{"compound": "Ru₃Rh₂Al₅", "space_group": "P2/m", "system": "cell parameters taken from Ru₃Ni₂Al₅", "method": "DFT-PBEsol", "density of states within about 0.2 eV of the Fermi energy [states/eV per atom]": 0.577}
{"compound": "BeAg₂GeS₄", "space_group": "I4̄", "method": "DFT (r2SCAN)", "mean atomic volume [Å^3/atom]": 20}
{"compound": "Sc2HfN3", "space_group": "I4/mmm", "method": "DFT-PBEsol", "c33 [GPa]": 513.7, "c44 [GPa]": 174.0, "Hill-averaged Poisson ratio": 0.195, "polycrystalline P-wave velocity [km s⁻¹]": 7.931, "S-wave velocity of the polycrystalline material [km s⁻¹]": 4.882, "θ_D from elastic constants [K]": 717.2}
{"compound": "In2AlGa3As6", "space_group": "P1", "method": "DFT (r2SCAN)", "formation enthalpy [eV per atom]": -0.5}
{"compound": "TiMo₇", "space_group": "P4/mmm", "system": "(001) biaxial strain, ε = -3%", "method": "hybrid DFT (HSE06)", "remark": "doubtful: the k-mesh, or the interpolation on it, may be too coarse", "density of states within about 0.2 eV of the Fermi energy [states/eV per atom]": 0.479}
{"compound": "V₄GaGe", "space_group": "P4/mmm", "system": "(001) biaxial strain, ε = +2%", "method": "DFT-PBEsol", "softest optical mode frequency at q = 0 (negative if unstable) [cm^-1]": 130.0}
{"compound": "TiCu₂Al₃", "space_group": "P4/mmm", "method": "hybrid DFT (HSE06)", "softest optical mode frequency at q = 0 (negative if unstable) [cm^-1]": 114.9}
{"compound": "Ti₄CuInN₂", "space_group": "P6̄m2", "method": "DFT-PBEsol", "B_0 [GPa]": 159}
{"compound": "FeGa₂Se₄", "space_group": "I4̄2m", "method": "hybrid DFT (HSE06)", "remark": "doubtful", "theoretical VBM–CBM gap [eV]": 1.9}
{"compound": "ZrRhPdCu", "space_group": "Pmmm", "method": "r2SCAN+D3(BJ)-ATM", "density of states within about 0.2 eV of the Fermi energy [states/eV per atom]": 0.206, "mean Fermi velocity ⟨v_F⟩ [10⁵ m/s]": 4.019}
{"compound": "CdHg2Zn2Se5", "space_group": "I-4m2", "method": "PET-OMat-S (machine-learned potential)", "c44 [GPa]": 26.14, "Hill-averaged Poisson ratio": 0.325, "polycrystalline P-wave velocity [km s⁻¹]": 3.394, "S-wave velocity of the polycrystalline material [km s⁻¹]": 1.727, "θ_D from elastic constants [K]": 190.6}
{"compound": "PbZrO₃", "space_group": "P2₁/m", "system": "at a pressure of 8 GPa", "measured": "PbZrO3 (Pbam) at ambient pressure: static permittivity 110 (antiferroelectric)", "method": "DFT (r2SCAN)", "static dielectric constant ε_0": 26}